Simulation summary

According to r2SCAN on HSE06 geometries, the scandium-hydrogen pair (Sc_Hf–Hᵢ) in monoclinic hafnium dioxide (P2₁/c) (charge -1, spin 1/2, about C1 symmetry, nucleus: Sc with 7 O at 2.10 to 2.23 Å and 1 H at 2.38 Å, part of the defect, 4.14 Å from the atom with the most spin) (remark: not checked against measurements; this charge is never the stable one) has a CQ(⁴⁵Sc) of 5.66 MHz.